At the HSE06 on r2SCAN geometries level, an In atom (bonded to 5 O; 3.87 Å from the defect) at interstitial H (charge -1; as H on metal; nearest metals Zn at 1.6 Å, Ga at 1.8 Å, Ga at 2.7 Å, In at 3.1 Å and Ga at 3.3 Å) in amorphous InGaZnO4 (remark: such values missed their lab check, which had only other elements; a learned potential made the glass; usually not the lowest form at this charge) shows a ¹¹⁵In quadrupolar coupling constant C_Q of -196 MHz.

At the HSE06 on r2SCAN geometries level, an In atom (bonded to 6 O at 2.11 to 2.34 Å) in a-In-Ga-O (cation ratio In:Ga = 3:1) (defect-free, melt-quenched sample 3) (remark: such values missed their lab check, which had only other elements; a learned potential made the glass) shows a ¹¹⁵In quadrupolar coupling constant C_Q of -170 MHz.

According to r2SCAN with semicore states, an In atom (bonded to 6 O at 2.08 to 2.26 Å) in amorphous In-Ga-Zn oxide (In:Ga:Zn = 4:2:3) (defect-free, quenched sample 4) (remark: such values missed their lab check, which had only other elements; a learned potential made the glass) has a ¹¹⁵In quadrupolar coupling constant C_Q of -181 MHz.

At the LAK on r2SCAN geometries level, an In atom (bonded to 6 O; 2.67 Å from the defect) at an O vacancy (charge +2; the missing O was bonded to 3 In and 1 Zn; nearest metals Zn at 2.1 Å, In at 2.4 Å, In at 2.7 Å, In at 2.8 Å and Ga at 3.2 Å) in amorphous In-Ga-Zn-O (In:Ga:Zn = 4:1:1) (remark: such values missed their lab check, which had only other elements; a learned potential made the glass; includes a lasting rearrangement of the glass) shows a ¹¹⁵In quadrupolar coupling constant C_Q of 133 MHz.

According to r²SCAN, an In atom (bonded to 5 O; 2.47 Å from the defect) at an O vacancy holding one H (charge +1; as H on metal; the missing O was bonded to 3 In; nearest metals In at 2.0 Å, In at 2.2 Å, In at 2.5 Å, In at 3.2 Å and In at 3.7 Å) in amorphous In2O3 (remark: such values missed their lab check, which had only other elements; a learned potential made the glass) has a ¹¹⁵In quadrupolar coupling constant C_Q of 379 MHz and an EFG asymmetry parameter η of 0.02.

At the LAK on r2SCAN geometries level, an In atom (bonded to 6 O; 2.99 Å from the defect) at interstitial H (charge -1; as a hydroxyl; nearest metals In at 2.5 Å, In at 2.7 Å, Zn at 2.7 Å, In at 2.8 Å and Ga at 3.0 Å) in amorphous In-Ga-Zn-O (In:Ga:Zn = 2:1:1) (remark: such values missed their lab check, which had only other elements; a learned potential made the glass; metals trap two of the electrons, and in HSE06 such forms are almost never as stable as charge +1; includes a lasting rearrangement of the glass) shows a ¹¹⁵In quadrupolar coupling constant C_Q of 94 MHz.